First-principles data

GeC in No. 194, 2D sheet, 2 layers by HSE06 => ionization potential 5.35 eV
beta-ZrNCl, 2D sheet, 2 layers by r²SCAN+rVV10 => ionization potential 6.86 eV
NaCl-type SrS (001) surface, 8.9 Å film by HSEsol => ionization potential 5.18 eV
MnSb₂F₁₂, Sn-for-Sb substitution in a sheet, 25% Sn by HSE06 (remark: doubtful) => ionization potential 10.40 eV
4H-SnS₂ in No. 186, 2D sheet, 2 layers by r²SCAN+D3(BJ) => ionization potential 7.03 eV [experiment: SnS2 (P-3m1): ionisation energy = 6.44 eV (single crystal, 300 K, slight surface contamination, possible band bending, XPS)]
AuInTe₂ (11-20) surface in No. 156, 4.5 Å film by PBEsol => ionization potential 5.32 eV
BP, film with its surfaces parallel to the (110) planes, about 10 Å thick, with As for the outermost P by WC => ionization potential 5.21 eV
zinc-blende GaSb (110) surface in No. 216, 11.0 Å film by HSE06 => ionization potential 4.86 eV [experiment: ionisation energy = 4.76 eV (single crystal, (110) face, photoelectric threshold)]
Mo₂S₃Se in No. 6, 2D sheet, 2 layers by LDA (remark: doubtful) => ionization potential 4.90 eV
GaSbP₆ (11-20) surface in No. 160, 7.3 Å film by r2SCAN => ionization potential 5.20 eV
SiGe in I-4m2, (100) surface, 3.9 Å film, hydrogen-capped by PBE => ionization potential 5.01 eV
zinc-blende InSb (110) surface in No. 216, 9.1 Å film by LDA => ionization potential 4.74 eV [experiment: ionisation energy = 4.77 eV (single crystal, (110) face, photoelectric threshold)]